With binary-encounter-Bethe (BEB) theory on Hartree-Fock orbitals with an ωB97M-V threshold, we obtain for gaseous C7F8 (name: octafluorotoluene) (remark: not checked against measurements) an electron energy at which the ionization cross section peaks of 114 eV.
Calculations on a Zn atom (bonded to 4 O; 2.60 Å from the defect) at an O vacancy holding two H (charge +2; as one H on metal and a hydroxyl; the missing O was bonded to 1 Ga and 3 Zn; nearest metals Ga at 1.7 Å, Zn at 2.0 Å, Zn at 2.1 Å, Zn at 2.4 Å and Ga at 3.3 Å) in amorphous phase of In-Ga-Zn-O with 1:3:6 cation stoichiometry with HSE06 on r2SCAN geometries (remark: such values missed their lab check; a learned potential made the glass; includes a lasting rearrangement of the glass) yield a QCC C_Q for Zn-67 of 17.5 MHz.
With transition-state theory on ωB97M-V//r2SCAN+rVV10, we obtain for the reaction O-H* + Hf(NEtMe)4 → O-Hf(NEtMe)3* + HNEtMe (Hf(NEtMe)4 = tetrakis(ethylmethylamido)hafnium) at a full inhibitor layer of butylphosphonic acid (bound by BuPO3H2 + OH* → PC4H10O3* + H2O; 3.4 per nm²) on OH-terminated amorphous SiO2 (4.1 OH nm⁻²) (in-plane cell area 1.45 nm², pressure of the gas 10 Pa) (remark: not checked against measurements; from a constrained structure, not a true saddle; one patch of a glass that a learned potential made; the final products' energy is unknown; the slab has a lower form; with estimated vibrations) a lg(r_net / s⁻¹) per site, competing pathways excluded, T = 150 °C of -53.4, a lg(r_net / s⁻¹) per site, competing pathways excluded, T = 250 °C of -44.7 and a lg(r_net / s⁻¹) per site, competing pathways excluded, T = 350 °C of -38.8.
With r2SCAN meta-GGA, we obtain for the 10 non-hydroxyl O atoms (those within 4 Å of the defect) at interstitial H (charge -1; as a hydroxyl; nearest metals Ga at 2.4 Å, In at 2.4 Å, Zn at 2.6 Å, In at 2.8 Å and In at 3.1 Å) in amorphous In-Ga-Zn oxide (In:Ga:Zn = 10:1:1) (remark: not checked against measurements; a learned potential made the glass; metals trap two of the electrons, and in HSE06 such forms are almost never as stable as charge +1; includes a lasting rearrangement of the glass; without the cell's charged background, about 0.2 eV higher per unit of positive charge) a mean O 1s binding energy shift in the initial-state approximation, relative to the same atoms without the defect of -0.02 eV.
With rev-vdW-DF2, we obtain for the TiCl4* + AlCl2* ⟶ AlCl3* + TiCl3* step at the Al-terminated γ-TiAl (110) slab (remark: this method missed its lab check) an ETS − EIS, with the reactants adsorbed separately as the initial state of 0.38 eV.
With HSE06 (partly with r2SCAN force constants) + T-matrix and Boltzmann transport, we obtain for Sn on Al's site in wurtzite AlN in P63mc (charge -1, no free-carrier scattering, averaged over directions) (remark: the same calculation in r2SCAN missed its lab check on dopants that give free carriers; the defect's scattering is probably a little low) a phonon thermal conductivity at 300 K and a defect density of 1 × 10¹⁷ cm⁻³ of 336 W/m-K, a κph (T = 300 K, n_def = 1 × 10¹⁸ cm⁻³) of 315 W/m-K, a lattice heat conductivity for 1 × 10¹⁹ defects per cubic centimeter at 300 K of 234 W/m-K and a kph (300 K, defect conc. 1e20 cm⁻³) of 95.2 W/m-K.
Calculations on a free-standing (100) film of 6 cation layers cut from antipolar orthorhombic (Pbca) HfO2 (indexed on a 10.0 × 5.2 × 5.0 Å cell, with 1 HF taken up on each face per 26 Å² cell) with LDA on r2SCAN+rVV10 geometries (remark: not checked against measurements; sensitive to the arrangement of H) yield an absolute difference in E_vac between the top and bottom surfaces of 0.00 eV.
Calculations on gaseous ZnMe(SiCl3) (name: methyl(trichlorosilyl)zinc) with ωB97M-V without VV10//ωB97X-D3(BJ) (remark: not checked against measurements) yield an electronic contribution to the mean static polarizability of 16.0 Å^3.
With RPBE, we obtain for an isolated Au adatom on the bare TiC(100) surface (before reaction with the surface) (remark: the same calculation in r2SCAN+rVV10 missed its lab check) a binding energy relative to the free atom (positive = bound) of 1.53 eV.
Calculations on the etch step *AlBr2 + *Br → AlBr3(g) (the Al is an adatom, and takes Br from the terrace) on RuAl(110) with 4.0 Br per nm² on its terrace (1.00 nm² cell) with RPBE//r2SCAN+rVV10 (remark: not checked against measurements; its electronic state is in doubt; r2SCAN+rVV10's magnetism here may be an artefact) yield a barrier height of 0.20 eV, a reverse activation barrier relative to the adsorbed products of -0.04 eV and an overall activation energy with desorption included, taken as the largest climb from any state to a later one of 1.04 eV.
Calculations on the gas-phase reaction Si(CH3)2(N(CH3)2)2 + Si(OH)(OSiH3)3 → Si(OH)(CH3)2(N(CH3)2) + Si(OSiH3)3(N(CH3)2) (second reactant: a molecular model of a lone silanol; surface modeled: silica) with PW6B95-D3(BJ)//ωB97X-D3(BJ) (remark: not checked against measurements) yield a molar reaction enthalpy ΔrH at T = 298 K of -5.4 kJ/mol.
Calculations on the reaction cyclo[C(C)CCHCHCH]* → CCHCHCHCC* on Al/Ni-terminated NiAl(110) with rev-vdW-DF2 (remark: not checked against measurements) yield a ΔE_rxn (species adsorbed separately) of 0.14 eV.
With r2SCAN meta-GGA, we obtain for an O atom (bonded to 1 In, 1 Ga and 2 Zn; 2.54 Å from the defect) at an O vacancy holding two H (charge +2; as one H on metal and a hydroxyl; the missing O was bonded to 2 Ga and 1 Zn; nearest metals Ga at 1.8 Å, Zn at 2.0 Å, Ga at 2.7 Å, Zn at 3.1 Å and Zn at 3.6 Å) in amorphous InGaZnO4 of low density (5.24 g/cm³) (remark: such values missed their lab check; a learned potential made the glass) an electric quadrupole coupling constant C_Q of the O-17 nucleus of 1.11 MHz and a quadrupole asymmetry parameter η of 0.60.
Calculations on the reaction N2H4* → NH2NH* + H* on Ru(0001) precovered with 0.6 cymene per nm² (1.59 nm² cell, cymene: p-cymene) with RPBE//rev-vdW-DF2 (remark: the clean surface's cell may differ in width) yield a ΔEa,app (covered − clean), with gas-phase reference states of 0.16 eV.
With B3LYP-D4/C-PCM, we obtain for the first intermediate in the aqueous cleavage of the B-O bond of B(OH)2-OSi(OH)3 (a cluster model of borosilicate glass) by HF with HCl (3 further explicit waters, etchant at 1 mol/L, its parts already together, associative path; at this point: adduct) a d(B–O) for the bond to the leaving group of 1.494 Å, an internuclear separation R(B–F) of the new bond of 1.450 Å and a ∠(new ligand–central atom–leaving group) of 107 °.
Calculations on a substrate-free TiO2 film (tetragonal rutile, P42/mnm) with (110) orientation and 4 layers of cations (5 adsorbed H2O per face in a 2×1 cell (38 Å²)) with r2SCAN+rVV10 (remark: not checked against measurements; some molecules are loosely bound and turn easily; sensitive to the arrangement of H; the k-mesh can miss a band edge) yield an ionisation potential averaged over the two faces of 6.78 eV, an electron affinity E_vac − EC (avg. of both sides) of 4.39 eV and a computed band gap Eg (counting any surface states) of 2.40 eV.